compound & symmetry & case & theory & remark & result \\
\hline
otherwise H-covered Si0.75Ge0.25(001)-2×1, strained to the lattice of Si (−1.0%) & - & reaction B2H6(g) → BH3* + BH3(g) (dissociative adsorption) at the two atoms of one dimer (bare Ge and bare Ge), 2.36 nm² cell & HSE06-D3(BJ)//r2SCAN+rVV10 with a ωB97M-V cluster correction & r2SCAN+rVV10 missed its lab check on barriers; one random arrangement of the alloy; the products lie above the transition state; the saddle covers only part of the step & activation barrier (from the adsorbed state) 0.61 eV; transition-state energy (relative to the separated reactants) 0.26 eV; overall barrier (largest rise from any state to a later one, desorption included) 0.80 eV \\
diamond cubic Si & Fd-3m, cubic & B-In pair (B$_{\mathrm{Si}}$–In$_{\mathrm{Si}}$), charge -1, spin 1/2, about C3v symmetry, nucleus: Si with 3 Si at 2.32 to 2.35 Å and 1 In at 2.56 Å, 4.19 Å from the atom with the most spin, mean of 3 alike & HSE06 & - & net spin on the atom (in its Voronoi cell) 0.023 electrons; net p spin on the atom (in its PAW sphere) 0.009 electrons; net d spin on the atom (in its PAW sphere) 0.001 electrons \\
perovskite (SrTiO$_3$)_4 containing 3 substitutional Ba at Sr positions & - & lowest arrangement found, (001) film clamped to the lattice of SrVO3, space group P4mm, pseudocubic axes a ≤ b & r2SCAN+rVV10 & this method missed its lab check; functionals give different forms of the perovskite cell; for one orientation of the dopants; the cell is polar, so this may be a frozen ferroelectric's response; r2SCAN+rVV10 missed a lab check of how strain shifts anatase's soft mode; omits the quantum motion that keeps real SrTiO3 non-polar & soft-mode frequency along a 187 cm-1; soft-mode frequency along b 187 cm-1; soft-mode frequency along c 170 cm-1; soft-mode share of the ionic permittivity along a 0.11; soft-mode share of the ionic permittivity along b 0.11; soft-mode share of the ionic permittivity along c 0.53 \\
elementary step CCHOH* + * → CCHO* + H* on Ir(111) & - & - & rev-vdW-DF2 & not checked against measurements & reaction energy (each species adsorbed separately) 0.27 eV \\
amorphous indium gallium zinc oxide with an atomic ratio of In:Ga:Zn = 4:1:1 & - & In atom (bonded to 6 O; 3.54 Å from the defect) at an O vacancy holding one H (charge +1; as H on metal; the missing O was bonded to 2 In and 1 Ga; nearest metals In at 2.0 Å, In at 2.2 Å, Ga at 2.9 Å, In at 3.3 Å and In at 3.9 Å) & HSE06 on r2SCAN geometries & such values missed their lab check, which had only other elements; a learned potential made the glass; includes a lasting rearrangement of the glass; the sign means little, as η is near 1 & quadrupole coupling C_Q of ¹¹⁵In 230 MHz \\
one excess H2O in molecular or dissociated (2 OH) form in a-InGaZnO (In/Ga/Zn = 3/1/2) & - & mean over sites beside voids & r2SCAN & a learned potential made the glass; not checked against measurements, and a related check on crystals missed & energy as two hydroxyls less that as the whole molecule -0.63 eV \\
a regular O atom near the interface of amorphous Al2O3 on amorphous InGa3Zn2O8 & - & 1.2 Å into the amorphous Al2O3 from interface 2, total charge +1, reaction: O-H → H on another O, sought towards the channel's middle & HISS & one path at one site in one model; the products have a lower arrangement; not checked against measurements & reverse barrier 1.34 eV; reaction energy (final less initial state) -0.41 eV \\
tetragonal (P42/nmc) Hf$_{0.25}$Zr$_{0.75}$O$_2$ doped with 3.12 at.% Ce (cation basis) & - & stress-free, one quasi-random Zr24Hf7CeO64 cell & r2SCAN & - & shortest edge of the pseudocubic cell 5.096 Å; middle edge of the pseudocubic cell 5.097 Å; longest edge of the pseudocubic cell 5.230 Å \\
gas-phase dissociation InH3(NCMe) → InH3 + MeCN & - & NCMe: acetonitrile & CCSD(T)//ωB97X-D3(BJ) & not checked against measurements & bond dissociation energy at 0 K 0.54 eV \\
gas-phase dissociation In(NHMe)3 → In(NHMe)2 + NHMe & - & - & B2GP-PLYP-D3(BJ)//ωB97X-D3(BJ) & not checked against measurements & bond dissociation energy at 0 K 2.65 eV \\
hydroxylated α-Al$_2$O$_3$(0001) with a bridging OH density of 15.3 nm⁻² & - & band of the Mo-F stretch of F bonded to Mo (mixed with the bend of OH bonded to two Al; the lower in wavenumber of 2 such; one mode per cell) at the reacting site after the step O-H* + MoF6 → O-MoF5* + HF, 1.4 nm² cell & rev-vdW-DF2 & not checked against measurements; the product may have lower forms; less sure, as it couples to atoms that were held & infrared intensity (per cell, field normal to the surface) 15 km/mol \\
S_Nb in NbSi$_2$(10-12) (Si-terminated, site depth 3.3 Å) & - & S relaxes off the site & BEEF-vdW on rescaled rev-vdW-DF2 geometries & the same calculation in rev-vdW-DF2 missed its lab check on pure metals; metastable, as a structure with a displaced host atom lies lower & substitution energy (S taken from gaseous H2S minus H2, Nb returned to solid Nb) 3.86 eV; segregation energy (from the like site 4.1 Å deep, negative if this site is favored) -0.39 eV \\